Simulation summary

| Crystal | Space group | System | Method | Remark | Result |
|---|---|---|---|---|---|
| BiSbSe2Te | - | atomically thin sheet, bilayer, 180° twist, Se on top of Se | HSE06 | doubtful: the result may have an error that comes from the set-up or the analysis | electron affinity χ 4.73 eV |
| ZrAsBr | - | atomically thin sheet, 2L, θ = 180°, As atop Br | LDA | doubtful | electron affinity χ 3.88 eV |
| trigonal ordered Cd0.25Hg0.25Zn0.5Se | P3m1 | superlattice with a 1 + 1 repeat | mBJ | - | computed bandgap 1.26 eV |
| tetragonal ordered In0.5Ga0.25Al0.25Sb0.5As0.5 | P-4m2 | superlattice with a 4 + 4 repeat | r2SCAN | - | calculated density 5.219 g cm⁻³; avg. NN distance rNN 2.612 Å; unit cell dimension a 4.327 Å; lattice parameter c 24.47 Å; mean interatomic distance between antimony and its 4 nearest neighbouring atoms 2.717 Å; mean interatomic distance between arsenic and its 4 nearest neighbouring atoms 2.588 Å |
| TaAsP | P4/mmm | 1 + 1 superlattice | WC | doubtful: it includes the strain energy of another functional's geometry | heat of formation -0.42 eV per atom |
| GaSe | - | sheet | HSE06 | - | computed bandgap 2.97 eV |
| trigonal TiWC | P3m1 | - | MACE-MPA-0 (machine-learned potential) | - | bulk elastic modulus 262 GPa |
| tetragonal Mg3Sb2As2P2 | P-42m | superlattice with a 2 + 2 repeat | PBEsol | - | computed bandgap 0.00 eV |
| orthorhombic TiVSiGe | Pmmm | superlattice with a 2 + 2 repeat | r2SCAN | - | atomic volume 14.4 Å3/atom |
| L21 Co2MnTi | - | - | PW91 | - | DOS near EF (about ±0.4 eV) 0.567 states/eV per atom; spin polarization near the Fermi level 49.90 %; maximum spin magnetic moment on a single atom 3.010 μ_B |
| tetragonal Sc2Ag4MgAl | P4/mmm | superlattice with a 1 + 1 repeat | LDA (VWN) | - | computed bandgap 0.00 eV |
| monoclinic ordered In0.75Al0.25P | Cm | - | revPBE | - | effective mass of electrons 0.09 m_e |
| monoclinic Al3Ga3Sb2As4 | Pm | superlattice with a 1 + 1 repeat | r2SCAN | doubtful: it includes the strain energy of another functional's geometry | heat of formation -0.40 eV per atom |
| trigonal In3PSb2 | P3m1 | - | PBEsol | - | atomic volume 31.4 Å3/atom |
| CuPd | P4/mmm | 3 + 3 superlattice | PBE | - | calculated density 10.32 g cm⁻³; avg. NN distance rNN 2.596 Å; unit cell dimension a 2.759 Å; lattice parameter c 10.78 Å; mean interatomic distance between palladium and its 12 nearest neighbouring atoms 2.757 Å; mean interatomic distance between copper and its 12 nearest neighbouring atoms 2.623 Å |
| cubic ordered SrTe0.25Se0.75 | Pm-3m | - | PBE | - | effective mass of electrons 0.39 m_e |
| orthorhombic Al3PSbAs | Pmm2 | superlattice with a 1 + 1 repeat | PBEsol | - | heat of formation -0.34 eV per atom |
| molybdenum ditelluride | - | atomically thin sheet, 180°-twisted bilayer with Te in the hollow position | HSE06@PBE | doubtful: the step to a band edge, which was taken from another method's bands, may not hold here | ionization potential 4.93 eV |
| PbSnSSe | R3m | - | PBE | - | atomic volume 27.4 Å3/atom |
| monoclinic TaNbPSbS2 | Cm | superlattice with a 1 + 1 repeat | PBE | - | calculated density 6.976 g cm⁻³; avg. NN distance rNN 2.514 Å; unit cell dimension a 8.829 Å; b lattice parameter 3.316 Å; lattice parameter c 8.046 Å; angle β between the conventional lattice vectors a and c 97.44 ° |
| MoS2 | - | sheet, two layers, turned 180°, S over S | PBE+D3(BJ) | - | electron affinity χ 4.15 eV |
| MgZnSe2 | Pmc21 | 1 + 1 superlattice | PET-OMat-S (machine-learned potential) | - | heat of formation -0.97 eV per atom |
| tetragonal Fe3Ni | P4/mmm | - | PBEsol | - | heat of formation 0.05 eV per atom |
| cubic ordered GaSb0.75P0.25 | P-43m | - | PET-OMAD-S (machine-learned potential) | - | heat of formation -0.15 eV per atom |